## BiLaNi [F-43m]
r²SCAN results
first-order pressure coefficient of the electronic gap: 6.5 meV/GPa
theoretical band gap volume deformation potential: -0.50 eV
theoretical aV (lowest direct gap): -6.47 eV
bulk modulus −V(∂P/∂V): 76.7 GPa

## AlCrF6 [R-3]
r2SCAN+U results
first-order pressure coefficient of the electronic gap: 59.4 meV/GPa
theoretical band gap volume deformation potential: -2.21 eV
theoretical aV (lowest direct gap): -2.21 eV
d ln μ/d ln V of the magnetic moment μ: -0.01
bulk modulus −V(∂P/∂V): 37.2 GPa

## trirutile lithium hexafluorotitanate
r²SCAN results
first-order pressure coefficient of the electronic gap: 2.8 meV/GPa
theoretical band gap volume deformation potential: -0.16 eV
theoretical aV (lowest direct gap): -0.16 eV
bulk modulus −V(∂P/∂V): 57.1 GPa

## MgCdTe2 [P3m1]
r2SCAN+rVV10 results
first-order pressure coefficient of the electronic gap: 83.7 meV/GPa
theoretical band gap volume deformation potential: -3.37 eV
theoretical aV (lowest direct gap): -3.37 eV
bulk modulus −V(∂P/∂V): 40.3 GPa

## pyrochlore Lu2O7V2
r2SCAN+U results
first-order pressure coefficient of the electronic gap: -1.5 meV/GPa
theoretical band gap volume deformation potential: 0.33 eV
theoretical aV (lowest direct gap): -0.55 eV
d ln μ/d ln V of the magnetic moment μ: 0.46
bulk modulus −V(∂P/∂V): 219 GPa

## C16H12CuN4O4 [C2/c]
r2SCAN+rVV10 results
first-order pressure coefficient of the electronic gap: 16.1 meV/GPa
theoretical band gap volume deformation potential: -0.18 eV
theoretical aV (lowest direct gap): -0.18 eV
bulk modulus −V(∂P/∂V): 11.2 GPa

## C20H14N6PdS4 [P-1]
r2SCAN+rVV10 results
first-order pressure coefficient of the electronic gap: 95.6 meV/GPa
theoretical band gap volume deformation potential: -1.22 eV
theoretical aV (lowest direct gap): -1.46 eV
bulk modulus −V(∂P/∂V): 12.8 GPa

## ReTe2Cl12 [P-1]
r2SCAN+rVV10 results
first-order pressure coefficient of the electronic gap: -41.8 meV/GPa
theoretical band gap volume deformation potential: 0.61 eV
theoretical aV (lowest direct gap): 0.55 eV
d ln μ/d ln V of the magnetic moment μ: 0.05
bulk modulus −V(∂P/∂V): 14.5 GPa

## stranskiite (As2CuO8Zn2)
r²SCAN results
first-order pressure coefficient of the electronic gap: 8.2 meV/GPa
theoretical band gap volume deformation potential: -0.64 eV
theoretical aV (lowest direct gap): -0.89 eV
d ln μ/d ln V of the magnetic moment μ: 0.04
bulk modulus −V(∂P/∂V): 78.1 GPa

## O9Rh2Se3 [P63/m]
r²SCAN results
first-order pressure coefficient of the electronic gap: 28.5 meV/GPa
theoretical band gap volume deformation potential: -1.11 eV
theoretical aV (lowest direct gap): -1.16 eV
bulk modulus −V(∂P/∂V): 38.9 GPa

## SrMnAsF [P4/nmm]
r²SCAN results
first-order pressure coefficient of the electronic gap: -21.9 meV/GPa
theoretical band gap volume deformation potential: 1.26 eV
theoretical aV (lowest direct gap): 1.20 eV
d ln μ/d ln V of the magnetic moment μ: 0.32
bulk modulus −V(∂P/∂V): 57.6 GPa

## AgC2LaO6 [C2/c]
r²SCAN results
first-order pressure coefficient of the electronic gap: 9.9 meV/GPa
theoretical band gap volume deformation potential: -0.36 eV
theoretical aV (lowest direct gap): -0.09 eV
bulk modulus −V(∂P/∂V): 36.4 GPa

## MgAl2O4 [Imma]
r²SCAN results
first-order pressure coefficient of the electronic gap: 44.9 meV/GPa
theoretical band gap volume deformation potential: -9.47 eV
theoretical aV (lowest direct gap): -9.44 eV
bulk modulus −V(∂P/∂V): 211 GPa
observed: MgAl2O4 (spinel, Fd-3m): bulk modulus 197.9 GPa (298 K, adiabatic, from single-crystal constants)

## Mg2MoN4W [P-6m2]
r²SCAN results
first-order pressure coefficient of the electronic gap: 9.4 meV/GPa
theoretical band gap volume deformation potential: -2.53 eV
theoretical aV (lowest direct gap): -0.76 eV
bulk modulus −V(∂P/∂V): 270 GPa

## F6MnZn [R-3]
r2SCAN+U results
first-order pressure coefficient of the electronic gap: 26.8 meV/GPa
theoretical band gap volume deformation potential: -0.87 eV
theoretical aV (lowest direct gap): -0.87 eV
d ln μ/d ln V of the magnetic moment μ: 0.04
bulk modulus −V(∂P/∂V): 32.3 GPa

## ClK3O [Pnma]
r2SCAN+rVV10 results
first-order pressure coefficient of the electronic gap: 72.4 meV/GPa
theoretical band gap volume deformation potential: -1.79 eV
theoretical aV (lowest direct gap): -1.79 eV
bulk modulus −V(∂P/∂V): 24.7 GPa

## NaBrO3 (sodium bromate) [P213]
r²SCAN results
first-order pressure coefficient of the electronic gap: -23.7 meV/GPa
theoretical band gap volume deformation potential: 0.77 eV
theoretical aV (lowest direct gap): 0.75 eV
bulk modulus −V(∂P/∂V): 32.6 GPa
observed: bulk modulus 30.8 GPa (298 K, adiabatic)

## HfN4Zr2 [Cmcm]
r²SCAN results
first-order pressure coefficient of the electronic gap: -10.8 meV/GPa
theoretical band gap volume deformation potential: 2.55 eV
theoretical aV (lowest direct gap): 2.95 eV
bulk modulus −V(∂P/∂V): 236 GPa

## ThIrSb [F-43m]
r2SCAN+rVV10 results
first-order pressure coefficient of the electronic gap: 38.8 meV/GPa
theoretical band gap volume deformation potential: -5.17 eV
theoretical aV (lowest direct gap): -6.43 eV
bulk modulus −V(∂P/∂V): 133 GPa

## CaCrO6Te [P-31c]
r²SCAN results
first-order pressure coefficient of the electronic gap: -4.8 meV/GPa
theoretical band gap volume deformation potential: 0.49 eV
theoretical aV (lowest direct gap): 0.36 eV
d ln μ/d ln V of the magnetic moment μ: 0.22
bulk modulus −V(∂P/∂V): 102 GPa

## C4H8AgNO4S2 [P21/c]
r2SCAN+rVV10 results
first-order pressure coefficient of the electronic gap: -218 meV/GPa
theoretical band gap volume deformation potential: 3.98 eV
theoretical aV (lowest direct gap): 3.78 eV
bulk modulus −V(∂P/∂V): 18.2 GPa

## F7Fe4O [Cmc21]
r2SCAN+U results
first-order pressure coefficient of the electronic gap: -16.8 meV/GPa
theoretical band gap volume deformation potential: 1.86 eV
theoretical aV (lowest direct gap): 0.74 eV
d ln μ/d ln V of the magnetic moment μ: 0.09
bulk modulus −V(∂P/∂V): 111 GPa

## GdO12P4Rb [P21/c]
r²SCAN results
first-order pressure coefficient of the electronic gap: 109 meV/GPa
theoretical band gap volume deformation potential: -6.39 eV
theoretical aV (lowest direct gap): -6.46 eV
d ln μ/d ln V of the magnetic moment μ: 0.00
bulk modulus −V(∂P/∂V): 58.7 GPa

## FeO6TeTl [P-31c]
r2SCAN+U results
first-order pressure coefficient of the electronic gap: 46.7 meV/GPa
theoretical band gap volume deformation potential: -6.60 eV
theoretical aV (lowest direct gap): -6.50 eV
d ln μ/d ln V of the magnetic moment μ: -0.02
bulk modulus −V(∂P/∂V): 141 GPa

## sulphohalite (ClFNa6O8S2)
r²SCAN results
first-order pressure coefficient of the electronic gap: 82.6 meV/GPa
theoretical band gap volume deformation potential: -3.86 eV
theoretical aV (lowest direct gap): -3.79 eV
bulk modulus −V(∂P/∂V): 46.7 GPa

## BaHfO8P2 [C2/m]
r²SCAN results
first-order pressure coefficient of the electronic gap: 64.3 meV/GPa
theoretical band gap volume deformation potential: -3.49 eV
bulk modulus −V(∂P/∂V): 54.3 GPa

## CuLuO2 [P63/mmc]
r²SCAN results
first-order pressure coefficient of the electronic gap: 22.1 meV/GPa
theoretical band gap volume deformation potential: -2.91 eV
theoretical aV (lowest direct gap): -3.07 eV
bulk modulus −V(∂P/∂V): 131 GPa

## Sr2Cu2SeSF2 [P4mm]
r²SCAN results
first-order pressure coefficient of the electronic gap: 73.4 meV/GPa
theoretical band gap volume deformation potential: -5.11 eV
theoretical aV (lowest direct gap): -5.11 eV
bulk modulus −V(∂P/∂V): 69.6 GPa

## B5Be6CsNa2O15 [C2]
r²SCAN results
first-order pressure coefficient of the electronic gap: 20.9 meV/GPa
theoretical band gap volume deformation potential: -2.26 eV
theoretical aV (lowest direct gap): -2.26 eV
bulk modulus −V(∂P/∂V): 108 GPa

## C14H16N2S4 [C2/c]
r2SCAN+rVV10 results
first-order pressure coefficient of the electronic gap: -165 meV/GPa
theoretical band gap volume deformation potential: 1.97 eV
theoretical aV (lowest direct gap): 2.02 eV
bulk modulus −V(∂P/∂V): 12.0 GPa

## CuF6NiSr [C2]
r2SCAN+U results
first-order pressure coefficient of the electronic gap: -15.3 meV/GPa
theoretical band gap volume deformation potential: 1.09 eV
theoretical aV (lowest direct gap): 1.09 eV
d ln μ/d ln V of the magnetic moment μ: 0.02
bulk modulus −V(∂P/∂V): 71.4 GPa

## CoIrSn2Ta2 [Pm]
r²SCAN results
first-order pressure coefficient of the electronic gap: 1.8 meV/GPa
theoretical band gap volume deformation potential: -0.33 eV
theoretical aV (lowest direct gap): -0.36 eV
bulk modulus −V(∂P/∂V): 187 GPa